Calculated properties

According to ωB97M-V//ωB97X-D3(BJ), the gas-phase oxidative addition MoBr4 + H2O → MoH(OH)Br4 has a Eckart tunneling factor at the highest transition state (100 °C, singlet path) of 3, a Eckart tunneling factor at the highest transition state (200 °C, singlet path) of 1.9, a Eckart tunneling factor at the highest transition state (300 °C, singlet path) of 1.5 and a Eckart tunneling factor at the highest transition state (400 °C, singlet path) of 1.3.